First-principles data

compound	space group	system	functional	remark	result
TiMoC$_2$	R$\bar{3}$m	(10$\bar{1}$0)-oriented surface, 5.3 Å slab	r²SCAN+rVV10	-	E$_{vac}$ − E$_F$ 4.2 eV
HfTaVC$_2$	R3m	(11$\bar{2}$0)-oriented surface, 4.7 Å slab	r²SCAN	-	density of electronic states g(E) within roughly 0.2 eV on either side of the Fermi level 0.537 states/eV per atom
ZrNb$_2$WS$_8$	Pmm2	-	GFN1-xTB (tight binding)	doubtful: it relaxed to a cell whose proportions differ from the given one's by over 8%	density of electronic states g(E) within roughly 0.4 eV on either side of the Fermi level 0.692 states/eV per atom
Sc$_2$Ir$_3$Sn$_2$	R3m	neutral Ir vacancy defect (VIr) (site 3 of 3), 28-atom simulation cell, with respect to the elemental phases	GGA-PBEsol	-	ΔE$_f$ 0.9 eV
TiV$_5$W$_2$	I4/mmm	-	HSE	-	density of electronic states g(E) within roughly 0.4 eV on either side of the Fermi level 1.073 states/eV per atom
RuRh$_2$Pd	R$\bar{3}$m	(11$\bar{2}$0)-oriented surface, 4.0 Å slab	GGA-PBEsol	-	density of electronic states g(E) within roughly 0.2 eV on either side of the Fermi level 1.837 states/eV per atom
BaAu$_3$Ge	P4/nmm	-	r²SCAN	-	density 11.35 g cm⁻³; mean distance to the closest neighbouring atom 2.733 angstrom; mean Ge–neighbor distance (5 nearest neighbors) 2.585 angstrom
VTaC$_2$	P4mm	-	vdW-DF3-opt1	-	density of electronic states g(E) within roughly 0.4 eV on either side of the Fermi level 0.473 states/eV per atom